ZrNi6Al (P4/mmm) | WC | mean density of states in a window of roughly ±0.2 eV centred on E<sub>F</sub>: 0.732 states/eV per atom
SnFe<sub>3</sub>Ge<sub>2</sub> (P6/mmm, No. 191), uniaxially strained by -1.5% along [11-20] | r2SCAN+SOC | mean density of states in a window of roughly ±0.2 eV centred on E<sub>F</sub>: 0.530 states/eV per atom | maximum local spin moment: 2.355 μB | largest magnitude of the atomic orbital moment μ<sub>L</sub>: 0.055 μB
wurtzite magnesium telluride, +4.5% [11-20]/[1-100] shear strain | revPBE0 | theoretical direct gap E<sub>g</sub>,dir: 3.953 eV; vs expt.: unstrained MgTe (β, wurtzite, P63mc): band gap = 3.49 eV (direct)
ScAlN<sub>2</sub> (R-3m, No. 166), external pressure of 10 GPa | HSE06 | theoretical band gap E<sub>g</sub>: 1.8 eV